First-principles data

We ran r²SCAN+rVV10 on MgZnSbN3 in #36 and found that its volumetric mass density is 5.36 g cm⁻³ and its cohesive energy of the solid is 3.72 eV atom⁻¹.
When MgAl2SnN4 in #7 is calculated with r²SCAN, the cell volume per atom is 12 Å³/atom.